DFT results

| Compound | Case | Theory | Remark | Result |
|---|---|---|---|---|
| anatase titania | yttrium on the titanium site (Y_Ti), net spin 1 μB at charge 0 and 0 μB at charge -1 | hybrid DFT (HSE06) | the same atoms are lower as another defect; the host also self-traps holes; from an extrapolated curve; such barriers missed their lab check, and real ones can be far lower | height of the crossing point above the initial-state minimum in the configuration coordinate diagram, hole capture at q = -1 0.03 eV; Marcus barrier for valence-band hole capture by the -1 charge state 0.04 eV |
| 2H-molybdenum disulphide | vacancy on the sulfur sublattice (V_S), net spin 0 μB at charge 0 and 1 μB at charge -1 | hybrid DFT (HSE06) | may be a broken-symmetry spin state; such energies were too low in their lab check | vertical transition energy for radiative electron capture, initial charge state 0 0.51 eV; vertical optical transition energy for electron ionization at q = -1 0.69 eV; vertical luminescence energy for valence-band hole capture, initial defect charge -1 0.65 eV; vertical optical transition energy for hole ionization at q = 0 0.83 eV |